Calculated properties

Li2TaNbO6 [R3] by DFT-PBE → lattice parameter a 5.250 Å, lattice constant c 14.47 Å, crystallographic density D_x 5.534 g cm⁻³, mean NN distance 1.959 Å